[HSE06 (partly with r2SCAN force constants) + T-matrix and Boltzmann transport] 3C-SiC (F-43m), F on C's site, charge +2, 1 unpaired electron, no free-carrier scattering, 1e20 defects/cm³ (remark: the same calculation in r2SCAN missed its lab check on dopants that give free carriers; the defect's scattering is probably a little low; leaves out scattering by the defect's spin or reorientation; may not be converged in the phonon mesh; from a small supercell, whose images affect the defect strongly; rough, as an atom is too loosely held to be harmonic): lattice thermal conductivity at 300 K (free paths limited by boundaries to 20 nm) = 30.3 W/(m K), lattice thermal conductivity at 300 K (free paths limited by boundaries to 100 nm) = 65.4 W/(m K), lattice thermal conductivity at 300 K (free paths limited by boundaries to 1000 nm) = 105 W/(m K)
[HSE06 (partly with r2SCAN force constants) + T-matrix and Boltzmann transport] β-Ga2O3 (C2/m), S on O's site, threefold (two octahedral Ga neighbors) O site, charge +2, S relaxed off the site, no free-carrier scattering, 1e20 defects/cm³, axes b < c < a (remark: the same calculation in r2SCAN missed its lab check on dopants that give free carriers; the defect's scattering is probably a little low): lattice thermal conductivity at 300 K (along a) = 10.4 W/(m K), lattice thermal conductivity at 300 K (along b) = 15.1 W/(m K), lattice thermal conductivity at 300 K (perpendicular to a and b) = 13.8 W/(m K)